First-principles data

- cubic Mg1 O1 (Fm-3m), Fe interstitial migration, path: the lowest for long-range travel, charge +2: hybrid DFT (HSE06) (remark: a rival form or path lies close; not checked against measurements) migration volume (positive if pressure raises the barrier) 0.7 Å^3
- zinc-blende InP (F-43m), C migration by the interstitial mechanism, path: the lowest for long-range travel, charge +2: DFT (PBEsol) (remark: a rival form or path lies close; the same calculation in r2SCAN missed its lab check) migration volume (positive if pressure raises the barrier) -0.5 Å^3, biaxial strain sensitivity of the activation energy for migration, (001) plane, tension positive, signed minimum over orientations -42 meV/%, highest slope of migration energy vs. tensile biaxial strain in the (001) plane among hop orientations 90 meV/%, smallest signed change in migration barrier per unit tensile strain over all orientations, uniaxial stress along [110] -42 meV/%, largest (most positive) strain coefficient of the migration energy among orientations, under uniaxial tension along [110] 74 meV/%
- bcc Ta, vacancy-assisted diffusion of substitutional Cr on Ta sites, path: the lowest for long-range travel: DFT (r2SCAN) (remark: the same calculation in PBEsol missed its lab check) migration volume (positive if pressure raises the barrier) 4.6 Å^3, biaxial strain sensitivity of the activation energy for migration, (110) plane, tension positive, signed minimum over orientations -65 meV/%, highest slope of migration energy vs. tensile biaxial strain in the (110) plane among hop orientations -47 meV/%, strain derivative of the migration barrier for uniaxial stress along [100] (tensile strain positive) -15 meV/%